{"compound": "RuAl", "space_group": "Pm-3m", "system": "interstitial C next to a vacancy of Ru", "method": "LAK + defect scattering theory", "remark": "not checked against measurements", "residual resistivity in the dilute limit [μΩ cm per at.%]": 9.85}